compound; space group; functional; magnetic moment [μB/atom]
strontium magnesium iron oxide SrMgFe4O8; P6_3/mcm; DFT-HSE06; 0.00